yttrium monosilicide in Cmcm, V_Si center; PBEsol + dilute-defect thermodynamics with r2SCAN vibrations (remark: the same calculation in r2SCAN missed its lab check on diffusion in compounds); log10 of the equilibrium defect site fraction (per lattice site) at 400 °C, on-stoichiometry -16.4; log₁₀ of the thermal-equilibrium defect concentration per lattice site at 400 °C for an 0.2 at.% Si excess -23.6; log₁₀ of the thermal-equilibrium defect concentration per lattice site at 400 °C for an 0.2 at.% Y excess -2.4
amorphous phase of InGaZnO4 (270 K/ps quench), O atom (bonded to 1 In and 2 Ga; to 2 In and 2 Ga without the defect; 3.28 Å from the defect) at interstitial H (charge -1; as a hydroxyl; nearest metals Zn at 2.4 Å, Ga at 2.4 Å, Ga at 2.5 Å, In at 2.7 Å and Zn at 2.7 Å); LAK on r2SCAN geometries (remark: such values missed their lab check; a learned potential made the glass; the structure isn't a minimum in HSE06; it may ionize in a larger cell; metals trap two of the electrons, and in HSE06 such forms are almost never as stable as charge +1); C_Q(¹⁷O) 3.30 MHz
the reaction TiCl4* + Si* → TiCl3* + SiCl* on Si-terminated C54-TiSi2(111); optB88-vdW//rev-vdW-DF2 (remark: the same calculation in rev-vdW-DF2 missed its lab check; the surface itself rearranges); E_TS − E_IS, with the reactants adsorbed separately as the initial state 0.59 eV
free pair of neutral tin and antimony atoms, lowest electronic state found; scalar-relativistic r2SCAN; gap from the lowest to the next electron configuration found with the atoms 2.4 Å apart 0.05 eV
Ta at the Σ13 (431)[-111] symmetric tilt grain boundary in bcc Mo, substituting for Mo, 3.95 solute atoms per nm²; r2SCAN + Landauer transport (remark: this method missed its lab check on pure metals' clean boundaries; may not be converged); increase in resistance-area product over the clean boundary -0.003 fΩ m²; area-specific resistance 0.808 fΩ m²; average electron reflection coefficient 48.8 %; area-normalized Landauer conductance 0.6046 ×10¹⁵ S/m²
AlOF in amorphous form, reaction AlBr3* → Al vacancy + AlBr3(g) at a top Al atom (originally bonded to 4 F and 2 O), in a rebuilt form of the surface, 1.39 nm² cell; RPBE//r2SCAN+rVV10 (remark: not checked against measurements; a state may be metastable; one site of one small amorphous model); energy to desorb the etch product 1.16 eV
1,5-cyclooctadiene adsorbed on hydroxylated α-Al2O3(0001), with 15.3 bridging OH per nm², coverage 0.73 per nm², intact; r2SCAN+rVV10; surface preparation energy (distortion to the adsorption geometry) 0.00 eV; adsorbate distortion energy 0.01 eV; ΔE_int of the deformed adsorbate and slab -0.77 eV; nonlocal dispersion contribution to the adsorption energy -0.42 eV
amorphous ternary oxide containing indium and zinc in a mole ratio of 1 to 1, In atom (bonded to 5 O; 2.72 Å from the defect) at interstitial H (charge -1; as a hydroxyl; nearest metals Zn at 2.4 Å, Zn at 2.5 Å, In at 2.5 Å, In at 2.6 Å and In at 2.7 Å); LAK on r2SCAN geometries (remark: such values missed their lab check, which had only other elements; a learned potential made the glass; it may ionize in a larger cell; metals trap two of the electrons, and in HSE06 such forms are almost never as stable as charge +1; includes a lasting rearrangement of the glass); C_Q (e²qQ/h) of ¹¹⁵In 242 MHz
a-SiN:H with 20 at.% H (Si44N62H26 model), one Xe atom, at one cell's lowest site, centred 2.17 Å from the nearest atom of the undisturbed glass, closest contact Xe to H 2.53 Å, at rest; r2SCAN+rVV10 (remark: the glass is a bond-switching model); atoms-in-molecules (AIM) charge on xenon 0.04 e; largest shift in position of a host atom 0.47 Å; strain energy of the glass network 0.41 eV
aqueous conversion of [Si(C6H5O3)(OH)4]⁻ (trigonal bipyramidal, singlet, ligand bound by 1 phenolic O) to [SiO(C6H5O3)(OH)2]⁻ (tetrahedral, singlet, ligand bound by 1 phenolic O), balanced by liquid water; ligand, in any protonation state: maltolate; r2SCAN-D4/SMD//B3LYP-D4 with no outer waters (remark: not checked against measurements); ΔG° at 25 °C 7.6 kJ mol⁻¹
arsenic-doped 2H-MoS2 (P63/mmc) at a doping level of 7.7×10²⁰ atoms/cm³ (2.08% S-site substitution), bulk layered crystal, periodic array of neutral dopants, at the undoped r2SCAN+rVV10 lattice, no spin-orbit coupling; TASK on r2SCAN+rVV10 geometries (remark: the same calculation in HSE06 missed its lab check); hole optical mass from rigid-band filling of the pure host to the same carrier concentration 0.821 m_0; unscreened free-carrier plasma energy from rigid emptying of the undoped host's valence bands to the same hole concentration 1.14 eV
dried a-SiO2 with strained, exposed Si atoms and 1.4 free OH groups per nm², surface Si atom (bonded to 3 O, and to I of the adsorbate; 1.6 Å below the adsorbate-free surface's top heavy atom) beside reacted HfI4 (inserted into a surface Si-O bond), coverage 0.69 per nm²; r2SCAN on r2SCAN+rVV10 geometries (remark: one small patch, and a learned potential made the glass; the surface is metastable, as it has a lower form; other products may be lower); Bader charge on Si in the ground state 3.03 e; final-state Bader charge of Si, including the core-hole charge 2.74 e